First-principles data

crystal, case, theory, remark, result
"reaction in water in which H₂O₂, acting with HF, oxidizes the Ge–Si bond of Ge(SiH₃)₃-SiH₃ (a molecular model of SiGe)", "3 more explicit waters, c(etchant) = 1 mol/L, etchant preassembled, oxidation in multiple steps", r²SCAN-D4/SMD//B3LYP-D4, this method missed its lab check; ωB97M-V's barriers for Ge and SiGe are far above those from measured etch rates, Gibbs free energy of activation ΔG‡ at 25 °C for the greatest climb from the reactants or any previously reached minimum 92.9 kJ/mol; base-10 logarithm of the per-bond Eyring rate in s⁻¹ at 25 °C and a pre-associated etchant concentration of 1 mol L⁻¹ -3.5
"H₂SO₄-induced rupture of the Zn–O bond of Zn(OH)(H₂O)₂–OZn(OH)(H₂O)₂ in aqueous medium (cluster representing an oxide of In, Ga, Zn or Sn, like IGZO or ITO)", "via initial addition of the incoming ligand to the metal, 1 M etchant as a preformed complex, 3 added explicit waters", r²SCAN-D4/SMD//B3LYP-D4, "this method missed its lab check; the metal has fewer neighbors than in many solids, so may react far more easily than its film; the metal may hold too few waters; ωB97M-V's barriers on metals are below measured ones; forms with a further bridge, which can be much lower, were left out", Gibbs free energy of activation ΔG‡ at 25 °C for the greatest climb from the reactants or any previously reached minimum 26.2 kJ/mol; base-10 logarithm of the per-bond Eyring rate in s⁻¹ at 25 °C and a pre-associated etchant concentration of 1 mol L⁻¹ 8.2
"oxidation by H₂O₂ in water of the Si-C bond of Si(OH)F₂-CH₂SiH₃, a molecular model of SiC or SiCO", "3 additional explicit water molecules, 1 M etchant, stepwise oxidation", LC-ωPBE-D3(BJ)/SMD//B3LYP-D4, this method missed its lab check, Gibbs free energy of activation ΔG‡ at 25 °C for the greatest climb from the reactants or any previously reached minimum 159.0 kJ/mol; log10 of the Eyring rate constant per bond (s⁻¹) at 25 °C and 1 M etchant -15.1
the aqueous cleavage of the Si-N bond of SiF2-NH in the ring SiF2NH(SiH2NH) (a cluster model of silicon nitride) by HF, "3 further explicit waters, etchant at 1 mol/L, associative path", DLPNO-CCSD(T)/CBS//B3LYP-D4 plus ωB97M-V/SMD solvation, this method missed its lab check; ωB97M-V's Si-N barriers are far below those from measured etch rates, Gibbs free energy of activation ΔG‡ at 25 °C for the greatest climb from the reactants or any previously reached minimum 39.5 kJ/mol; log10 of the Eyring rate constant per bond (s⁻¹) at 25 °C and 1 M etchant 5.9
"In-O bond cleavage in In(OH)₂(H₂O)-OIn(OH)₂(H₂O) by (COOH)2(aq), with In(OH)₂(H₂O)-OIn(OH)₂(H₂O) as a model cluster for In₂O₃", "3 additional explicit water molecules, 1 M etchant, pathway in which the metal first binds the incoming group", ωB97M-V/C-PCM//B3LYP-D4, "this method missed its lab check; the metal has fewer neighbors than in many solids, so may react far more easily than its film; the metal may hold too few waters; ωB97M-V's barriers on metals are below measured ones; forms with a further bridge, which can be much lower, were left out", Gibbs free energy of activation ΔG‡ at 25 °C for the greatest climb from the reactants or any previously reached minimum 56.2 kJ/mol; log10 of the Eyring rate constant per bond (s⁻¹) at 25 °C and 1 M etchant 2.9
the aqueous cleavage of the Mo-O bond of MoO2(OH)-OMoO2OH (a cluster model of MoO3) by NH2OH (by its O), "3 further explicit waters, etchant at 1 mol/L, a path on which the metal first binds the new group", LC-ωPBE-D3(BJ)/SMD//B3LYP-D4, "this method missed its lab check; the metal has fewer neighbors than in many solids, so may react far more easily than its film; the metal may hold too few waters; ωB97M-V's barriers on metals are below measured ones; forms with a further bridge, which can be much lower, were left out", Gibbs free energy of activation ΔG‡ at 25 °C for the greatest climb from the reactants or any previously reached minimum 36.0 kJ/mol; log10 of the Eyring rate constant per bond (s⁻¹) at 25 °C and 1 M etchant 6.5
"reaction in water in which H₂O₂, acting with HF, oxidizes the Ge–Si bond of GeH₃-SiH₃ (a molecular model of SiGe)", "cluster + 3 explicit waters, 1 mol dm⁻³ etchant as a preassociated complex, competing non-lowest path, single-step oxidation", PBE0-D3(BJ)/SMD//B3LYP-D4, this method missed its lab check; ωB97M-V's barriers for Ge and SiGe are far above those from measured etch rates, Gibbs free energy of activation ΔG‡ at 25 °C for the greatest climb from the reactants or any previously reached minimum 114.1 kJ/mol
the aqueous cleavage of the B-O bond of B(OH)2-OPO(OH)2 (a cluster model of borophosphosilicate glass) by water (helped by H3PO4), "3 further explicit waters, etchant at 1 mol/L, associative path", r²SCAN-D4/SMD//B3LYP-D4, this method missed its lab check, Gibbs free energy of activation ΔG‡ at 25 °C for the greatest climb from the reactants or any previously reached minimum 32.4 kJ/mol; log10 of the Eyring rate constant per bond (s⁻¹) at 25 °C and 1 M etchant 7.1
"the aqueous cleavage of the Ge-Si bond of Ge(OH)-Si at a corner of a ten-atom cage cut from silicon and capped with H, as on a (111) face, with Si elsewhere (a cluster model of SiGe) by HF2⁻", "3 further explicit waters, etchant at 1 mol/L, direct path with no adduct", ωB97M-V/C-PCM//B3LYP-D4, this method missed its lab check; a lower path may exist; ωB97M-V's barriers for Ge and SiGe are far above those from measured etch rates, Gibbs free energy of activation ΔG‡ at 25 °C for the greatest climb from the reactants or any previously reached minimum 153.7 kJ/mol; log10 of the Eyring rate constant per bond (s⁻¹) at 25 °C and 1 M etchant -14.1
the aqueous cleavage of the Si-Si bond of Si(SiH3)2F-SiH3 (a cluster model of silicon) by acid hydrolysis with H3O⁺, "3 further explicit waters, etchant at 1 mol/L, a second alternative to the lowest path found, associative path", LC-ωPBE-D3(BJ)/SMD//B3LYP-D4, "this method missed its lab check; probably too high, as the hydronium must stay beside the bond", Gibbs free energy of activation ΔG‡ at 25 °C for the greatest climb from the reactants or any previously reached minimum 183.9 kJ/mol
the aqueous cleavage of the Si-N bond of Si(NHSiH3)2(OH)-NHSiH3 (a cluster model of silicon nitride) by acetic acid, "3 further explicit waters, etchant at 1 mol/L, associative path", PBE0-D3(BJ)/SMD//B3LYP-D4, this method missed its lab check; ωB97M-V's Si-N barriers are far below those from measured etch rates, Gibbs free energy of activation ΔG‡ at 25 °C for the greatest climb from the reactants or any previously reached minimum 56.3 kJ/mol; log10 of the Eyring rate constant per bond (s⁻¹) at 25 °C and 1 M etchant 2.9
aqueous cleavage of the Si-P bond of SiH2(OH)-PH2 (a cluster model of phosphorus-doped silicon) by HF with H3O⁺, "with 3 extra water molecules treated explicitly, 1 mol L⁻¹ preassembled etchant, via an associative pathway", ωB97M-V/SMD//B3LYP-D4, this method missed its lab check, Gibbs free energy of activation ΔG‡ at 25 °C for the greatest climb from the reactants or any previously reached minimum 52.4 kJ/mol; base-10 logarithm of the per-bond Eyring rate in s⁻¹ at 25 °C and a pre-associated etchant concentration of 1 mol L⁻¹ 3.6
Ge–Ge bond rupture on H₂O attack in aqueous medium (germanium represented by the cluster GeH₂(GeH₃)–GeH₃), "extra explicit H2O: 6, medium: pure water, mechanism: direct with no adduct, not the lowest path found", r²SCAN-D4/SMD//B3LYP-D4, this method missed its lab check; ωB97M-V's barriers for Ge and SiGe are far above those from measured etch rates, Gibbs free energy of activation ΔG‡ at 25 °C for the greatest climb from the reactants or any previously reached minimum 165.8 kJ/mol
aqueous cleavage of the Si-O bond of Si(CF₃)(OH)₂-OSiH₃ (a cluster model of a low-k film or a silane's monolayer) by OH⁻, "3 additional explicit H₂O, etchant at 1 mol L⁻¹, associative reaction path", ωB97M-V/C-PCM//B3LYP-D4, this method missed its lab check, Gibbs free energy of activation ΔG‡ at 25 °C for the greatest climb from the reactants or any previously reached minimum 43.3 kJ/mol; log10 of the Eyring rate constant per bond (s⁻¹) at 25 °C and 1 M etchant 5.2
the aqueous oxidation of the Si-Sb bond of Si(OH)3-SbH2 (a cluster model of antimony-doped silicon) by H2O2, "3 further explicit waters, etchant at 1 mol/L, multistep oxidation", LC-ωPBE-D3(BJ)/SMD//B3LYP-D4, this method missed its lab check, Gibbs free energy of activation ΔG‡ at 25 °C for the greatest climb from the reactants or any previously reached minimum 120.3 kJ/mol; log10 of the Eyring rate constant per bond (s⁻¹) at 25 °C and 1 M etchant -8.3
HF-mediated Zr–O bond scission in the ZrO₂ model cluster Zr(OH)₃-OZr(OH)₃ in water, "4 additional explicit waters, etchant concentration 1 mol L⁻¹, via initial coordination of the entering ligand to the metal, not the lowest route located", PBE0-D3(BJ)/SMD//B3LYP-D4, "this method missed its lab check; the metal has fewer neighbors than in many solids, so may react far more easily than its film; the metal may hold too few waters; ωB97M-V's barriers on metals are below measured ones; forms with a further bridge, which can be much lower, were left out", Gibbs free energy of activation ΔG‡ at 25 °C for the greatest climb from the reactants or any previously reached minimum 47.1 kJ/mol